DFT results

Compound; Space group; Method; Result
Mg2Al3Si5; #123; DFT-r2SCAN; "hyperbolic bandwidth 0.13 eV; C*_ab 9; color coordinate L* 88; a* (CIE 1976 L*a*b*) 0.00; CIE 1976 colour parameter b* -9; lowest plasma energy ħω_p over all polarisations 7.03 eV"
La4Ge3; #220; DFT-r2SCAN; "hyperbolic bandwidth 0.00 eV; C*_ab 3; color coordinate L* 73; a* (CIE 1976 L*a*b*) -2; CIE 1976 colour parameter b* 1; solar absorptance α_s (flat surface) 52 %"